Simulation summary

Nb<sub>4</sub>Mo<sub>8</sub>Ir<sub>3</sub>Rh (Cm) | r²SCAN+SOC | electronic density of states near the Fermi level (within about 0.4 eV) 0.975 states/eV per atom
Hf<sub>2</sub>VCN<sub>2</sub> (P3m1) | BEEF-vdW | electronic density of states near the Fermi level (within about 0.4 eV) 0.412 states/eV per atom
Zr<sub>3</sub>Ti<sub>5</sub>Si<sub>4</sub> (Pm) | r2SCAN | electronic density of states near the Fermi level (within about 0.4 eV) 0.572 states/eV per atom | ΔH<sub>mix</sub> relative to Zr<sub>2</sub>Si (I4/mcm) and Ti<sub>2</sub>Si (I4/mcm) 47.54 meV per atom
Mg<sub>2</sub>Ni<sub>3</sub>As (R-3m), Cu<sub>Ni</sub>, 1 in 12 | r2SCAN | electronic density of states near the Fermi level (within about 0.4 eV) 0.474 states/eV per atom
Sr<sub>3</sub>AuIn<sub>3</sub>Ge<sub>2</sub> (P31m), neutral v<sub>Ge</sub>, 27-atom cell | LDA | electronic density of states near the Fermi level (within about 0.4 eV) 0.303 states/eV per atom
SrCoRuGe<sub>2</sub> (I-4m2), neutral Ru<sub>i</sub>, 25-atom cell | PBEsol | electronic density of states near the Fermi level (within about 0.4 eV) 0.624 states/eV per atom
TiTaW6 (P4/mmm), Pb substituting for Ta, 1 in 4 | OFR2 | electronic density of states near the Fermi level (within about 0.4 eV) 0.619 states/eV per atom
TiPdGe (P-62m), Sb<sub>Pd</sub>, 1 in 9 | HSE06 | electronic density of states near the Fermi level (within about 0.4 eV) 0.456 states/eV per atom